## Ba₃U₄O₁₂ (C2/m, No. 12)
r²SCAN+U results
effective mass of electrons along the crystallographic b axis: 2.3 mₑ
electron m* at 5° relative to the a axis: 8.9 mₑ
conduction-band effective mass at 5° from the normal to the (001) plane: 19 mₑ

## La₂Ir₃AuAs₄ (P4̄m2, No. 115)
r²SCAN results
Ir–As nearest-neighbor distance: 2.45 angstrom
Au–As nearest-neighbor distance: 2.62 angstrom
La–As nearest-neighbor distance: 3.28 angstrom